We ran rev-vdW-DF2 on cyclo[CCH(O)CHCHCH] adsorbed on Ru(10-15) and found that its shortest adsorbate-to-substrate O–Ru bond distance is 2.07 Å, its shortest adsorbate-to-substrate C–Ru bond distance is 2.04 Å, its O–C bond distance in the adsorbate is 1.42 Å and its max. C-C bond length (adsorbate) is 1.54 Å.